First-principles data

Compound; Space group; System; Functional; Remark; Result; measured
B2 NiAl; Pm-3m; neutral Ni-on-Al antisite, 32-atom cell; DFT (PBEsol); -; electronic DOS in a window of about ±0.4 eV centered on the Fermi energy 0.475 states/eV per atom; -
Mn2FeCo; No. 99; Ni substitutional on Co, 25% Ni doping; DFT (PBE); -; "electronic DOS in a window of about ±0.4 eV centered on the Fermi energy 1.126 states/eV per atom; electron spin polarization in an energy window around E_F 26.45 %; total magnetic moment per cell 27.07 Bohr magnetons; maximum spin magnetic moment on a single atom 2.653 Bohr magnetons"; -
Li5In4; P-3m1; Cd substituting for In (next to 3 In and 11 Li), 1 in 16; r2SCAN+rVV10; -; electronic DOS in a window of about ±0.4 eV centered on the Fermi energy 0.179 states/eV per atom; -
Y2Te5; No. 11; P substitutional on Te (site 4 of 5), on 1 of 20 sublattice sites; DFT-LDA; -; electronic DOS in a window of about ±0.4 eV centered on the Fermi energy 0.275 states/eV per atom; -
Ta3CrSe8; -; Cl substitutional on Se (site 3 of 4) in a sheet, on 1 of 24 sublattice sites; DFT-LDA; -; "electronic DOS in a window of about ±0.4 eV centered on the Fermi energy 0.338 states/eV per atom; electron spin polarization in an energy window around E_F -13.13 %; maximum spin magnetic moment on a single atom 1.643 Bohr magnetons"; -
NbMoS4; -; As substitutional on S (next to 2 Mo and 1 Nb) in a sheet, 12.5% As doping; DFT (PBE); doubtful: the average over energy may be far from the value at the Fermi level itself, and can even change the other way; electronic DOS in a window of about ±0.4 eV centered on the Fermi energy 0.562 states/eV per atom; -
fcc copper; -; neutral N interstitial, supercell of 27 atoms; DFT (PBEsol); -; electronic DOS in a window of about ±0.4 eV centered on the Fermi energy 0.320 states/eV per atom; -
TiGaAl; No. 109; -; DFT (PBEsol); -; electronic DOS in a window of about ±0.4 eV centered on the Fermi energy 0.425 states/eV per atom; -
BaAu2; P6/mmm; neutral Au vacancy, 36-atom cell; DFT (r2SCAN); -; electronic DOS in a window of about ±0.4 eV centered on the Fermi energy 0.310 states/eV per atom; -
IrRhCu6; No. 187; neutral Rh-on-Cu antisite (site 1 of 2), supercell of 24 atoms; DFT (PBEsol); -; electronic DOS in a window of about ±0.4 eV centered on the Fermi energy 0.896 states/eV per atom; -
W2IrPt; No. 25; neutral Pt-on-W antisite (site 2 of 2), supercell of 32 atoms; DFT (PBE); -; electronic DOS in a window of about ±0.4 eV centered on the Fermi energy 0.611 states/eV per atom; -
TaWS3Se; No. 156; Nb substitutional on Ta, on 1 of 4 sublattice sites; PBE+D3(BJ); -; electronic DOS in a window of about ±0.4 eV centered on the Fermi energy 0.350 states/eV per atom; -
LaPd2P2; No. 69; -; vdW-DF-cx; -; electronic DOS in a window of about ±0.4 eV centered on the Fermi energy 0.316 states/eV per atom; -
Au2S3I; No. 166; neutral Au-site vacancy (6-fold site), supercell of 24 atoms; DFT (PBEsol); doubtful; electronic DOS in a window of about ±0.4 eV centered on the Fermi energy 0.262 states/eV per atom; -
PdSi; P213; -; r2SCAN+rVV10; -; electronic DOS in a window of about ±0.4 eV centered on the Fermi energy 0.356 states/eV per atom; -
CoNiTe2; P-3m1; Sb substituting for Te, 16.7% Sb; DFT (r2SCAN); -; electronic DOS in a window of about ±0.4 eV centered on the Fermi energy 0.664 states/eV per atom; -
WTi3O8; No. 65; neutral O-site vacancy (site 2 of 3), supercell of 24 atoms; PW91; doubtful; electronic DOS in a window of about ±0.4 eV centered on the Fermi energy 0.527 states/eV per atom; -
B20 PtAl; No. 198; Ga substitutional on Al, 12.5% Ga doping; optB86b-vdW; -; electronic DOS in a window of about ±0.4 eV centered on the Fermi energy 0.186 states/eV per atom; -
ZrTiCSe; No. 160; Te substitutional on Se, on 1 of 7 sublattice sites; RPBE; -; electronic DOS in a window of about ±0.4 eV centered on the Fermi energy 0.384 states/eV per atom; -
TiGeSi; No. 43; Zr substitutional on Ti, 12.5% Zr doping; DFT-LDA; -; electronic DOS in a window of about ±0.4 eV centered on the Fermi energy 0.363 states/eV per atom; -
ordered Hf0.75Zr0.25N; No. 139; neutral C interstitial, supercell of 32 atoms; DFT-LDA; -; electronic DOS in a window of about ±0.4 eV centered on the Fermi energy 0.287 states/eV per atom; -
SnSi3; P1; P substituting for Si (site 9 of 9), 1 in 18; DFT (r2SCAN); -; electronic DOS in a window of about ±0.4 eV centered on the Fermi energy 0.169 states/eV per atom; -
C15 LuFe2; Fd-3m; Cu substituting for Fe, 25% Cu; RPBE; -; "electronic DOS in a window of about ±0.4 eV centered on the Fermi energy 1.002 states/eV per atom; electron spin polarization in an energy window around E_F -43.62 %; total magnetic moment per cell 5.022 Bohr magnetons; maximum spin magnetic moment on a single atom 1.981 Bohr magnetons"; -
AuAgZn2; Fm-3m; neutral Ag vacancy, 32-atom cell; revTPSS; -; electronic DOS in a window of about ±0.4 eV centered on the Fermi energy 0.266 states/eV per atom; -
AuIn2Ag2; Fmm2; -; DFT (PBEsol); -; electronic DOS in a window of about ±0.4 eV centered on the Fermi energy 0.281 states/eV per atom; -
W5Ge3; No. 193; -; DFT (r2SCAN); -; electronic DOS in a window of about ±0.4 eV centered on the Fermi energy 0.668 states/eV per atom; -
omega-titanium; -; neutral Ti vacancy (14-fold site), supercell of 36 atoms; DFT (PBEsol); -; electronic DOS in a window of about ±0.4 eV centered on the Fermi energy 1.222 states/eV per atom; -
HfTi4S3Se7; P3m1; P substituting for S (site 3 of 3), 16.7% P; DFT (PBE); -; electronic DOS in a window of about ±0.4 eV centered on the Fermi energy 0.311 states/eV per atom; -
germanium-I; -; -; DFT (PBEsol); -; "electronic DOS in a window of about ±0.4 eV centered on the Fermi energy 0.038 states/eV per atom; G_VRH 48.16 GPa; aggregate Young's modulus Y (VRH) 116.9 GPa; single-crystal elastic constant C11 115.9 GPa; single-crystal elastic constant C12 43.94 GPa; single-crystal elastic constant C44 58.55 GPa"; shear modulus = 54.6 GPa, Young's modulus = 132 GPa, C11 = 129 GPa (cubic, single crystal, 298 K), C12 = 48.3 GPa (diamond, 300 K), C44 = 67 GPa (single crystal, 293 K, ultrasonic)
Fe3Pt4Ni5; No. 47; -; r2SCAN+rVV10; -; "electronic DOS in a window of about ±0.4 eV centered on the Fermi energy 0.646 states/eV per atom; electron spin polarization in an energy window around E_F -57.84 %; maximum spin magnetic moment on a single atom 3.367 Bohr magnetons"; -
Si6Ge5Sn; No. 156; B substitutional on Si (site 3 of 6), on 1 of 18 sublattice sites; DFT (PBEsol); -; electronic DOS in a window of about ±0.4 eV centered on the Fermi energy 0.079 states/eV per atom; -
Pt4GeSi3; Pm; As substituting for Si (site 1 of 3), 16.7% As; DFT (PBEsol); -; electronic DOS in a window of about ±0.4 eV centered on the Fermi energy 0.305 states/eV per atom; -